Calculated properties

crystal & symmetry & method & result \\
\hline
ordered ReS0.5Se1.5 & P-3m1, #164 & LDA & density of states within about 0.4 eV of the Fermi level 0.675 states/eV per atom \\
TiCrN$_2$ & P$\bar{3}$m1 & RPBE & density of states within about 0.4 eV of the Fermi level 0.510 states/eV per atom; spin polarisation near the Fermi level 29.33 %; largest spin moment on one atom 2.516 μB \\
SbB$_2$As$_3$ & P$\bar{6}$m2 & PBE+D3(BJ) & density of states within about 0.4 eV of the Fermi level 0.182 states/eV per atom \\
Al$_4$Zr$_2$C$_5$ & R$\bar{3}$m & LDA & density of states within about 0.4 eV of the Fermi level 0.168 states/eV per atom \\